At the DFT-r2SCAN level, an InGa2As3(100) slab in C2, monoclinic (18.4 Å thick layer) shows a surface energy of 0.65 J/m2.
At the DFT-PBEsol level, a CaY2As2(100) slab in P4/mbm, tetragonal (7.8 Å thick layer) shows a surface energy of 1.42 J/m2.
At the DFT-PBEsol level, an Au5Sn2Sb2(010) slab in C2/m, monoclinic (6.7 Å thick layer) (remark: doubtful: the cells may differ in a second way, such as a distortion that only some of them made, so their differences needn't come from the stated change) shows a surface energy of 0.48 J/m2.
According to DFT-PBEsol, an eta-Mn3N2(110) slab (5.9 Å thick layer) (remark: not the ground state) has a surface energy of 1.13 J/m2.
At the DFT-r2SCAN level, the (010) surface of Ag7Zn2Ga2 in Imm2 (11.7 Å film) shows a surface energy of 0.85 J/m2.
According to DFT-PBEsol, a SrIn5(100) slab in Cmmm, orthorhombic (4.7 Å thick layer) has a surface energy of 0.60 J/m2.
According to r2SCAN+SOC, the (10-11) surface of Ta2W in P-3m1 (9.2 Å film) has a surface energy of 3.51 J/m2.
According to rev-vdW-DF2, an Ir5Rh4(001) slab in Immm, orthorhombic (5.7 Å thick layer) (remark: doubtful: it includes the strain energy of another functional's geometry) has a surface energy of 3.26 J/m2.
At the DFT-r2SCAN level, the (10-10) surface of Mg3RhCu2 in P-3m1 (3.8 Å film) shows a surface energy of 1.26 J/m2.
According to DFT-PBEsol, a CoPt2Ni2(11-20) slab in R3m, rhombohedral (7.9 Å thick layer) has a surface energy of 2.31 J/m2.
According to DFT-r2SCAN, a PdAsO4(110) slab in I41md, tetragonal (4.6 Å thick layer) has a surface energy of 0.55 J/m2.
At the AM05 level, a FeRh5Ga4(110) slab in P4/mmm, tetragonal (6.3 Å thick layer) (remark: doubtful: it includes the strain energy of another functional's geometry) shows a surface energy of 1.76 J/m2.
According to PET-OMat-S (machine-learned potential), the (001) surface of Fe3Pt2Pd in P2/m (19.6 Å film) has a surface energy of 1.75 J/m2.
According to DFT-r2SCAN, the (11-20) surface of Co2AgAl4 in R-3m (5.6 Å film) (remark: doubtful: it includes the strain energy of another functional's geometry) has a surface energy of 1.50 J/m2.
At the MACE-MPA-0 (machine-learned potential) level, a Ba2Cu3BiO6(101) slab in P4/mmm, tetragonal (11.0 Å thick layer) shows a surface energy of 0.64 J/m2.
At the HSE12s level, the (110) surface of RhCoZnAl in F-43m (8.2 Å film) (remark: doubtful: it includes the strain energy of another functional's geometry) shows a surface energy of -0.13 J/m2.
According to DFT-r2SCAN, the (010) surface of AgIn5 in Cmmm (13.1 Å film) has a surface energy of 0.35 J/m2.
At the DFT-r2SCAN level, a Ca4FeO5(001) slab in I4/m, tetragonal (9.4 Å thick layer) shows a surface energy of 0.74 J/m2.
At the r2SCAN+D3(BJ)-ATM level, a Cu2O(100) slab in P43212, tetragonal (3.7 Å thick layer) (remark: doubtful: a label or description may not fit the structure that was computed) shows a surface energy of 0.85 J/m2.
At the DFT-r2SCAN level, the (101) surface of Nb5W4Mo in P4/mmm (6.3 Å film) shows a surface energy of 3.42 J/m2.
According to DFT-r2SCAN, a HfAu2Zn(110) slab in Fm-3m, cubic (6.9 Å thick layer) has a surface energy of 1.43 J/m2.
At the DFT (LDA) level, the (110) surface of MnRu2As in Fm-3m (4.2 Å film) (remark: doubtful: it includes the strain energy of another functional's geometry) shows a surface energy of 1.96 J/m2.
According to PET-OMat-S (machine-learned potential), a RhCo4Ga5(110) slab in P4/mmm, tetragonal (6.1 Å thick layer) has a surface energy of 1.30 J/m2.
At the PET-OMat-S (machine-learned potential) level, an Y3AgAl3Ge2(10-10) slab in P-62m, hexagonal (6.0 Å thick layer) shows a surface energy of 1.06 J/m2.